## Cu at the Σ13 (510) symmetric tilt grain boundary about [001] in bcc Mo, one solute atom per 0.76 nm²
r²SCAN results
remark: only its sign was checked against measurements
ΔW_sep per solute atom (Rice-Wang), as-cleaved solute site, negative for embrittlement: -0.41 eV
change in work of separation per area, solute retained at the site exposed by cleavage: -0.09 J/m2